Simulation summary

tetragonal TaNi2Al3 in P4/mmm
functional: DFT (r2SCAN)
unit-cell parameter a: 2.864 Å
unit-cell edge length c: 9.720 Å
ρ: 7.901 g/cm3
mean nearest-neighbour distance: 2.534 Å
avg. distance from Al to its 4 NNs: 2.472 Å

triclinic Ca5Pd2 in P-1, Ti substituting for Ca (Ti_Ca) (4-fold site), 1/20 substitution
functional: DFT (r2SCAN)
DOS within ~0.4 eV of EF: 0.710 states/eV per atom

orthorhombic Rh2Ni in Pmmn
functional: DFT (PBEsol)
ΔEf: 0.05 eV atom⁻¹

Mg4PdZn2 in R-3m, (0001) surface, 14.4 Å film
functional: BEEF-vdW
remark: doubtful: it includes the strain energy of another functional's geometry
surface energy: 0.75 J m⁻²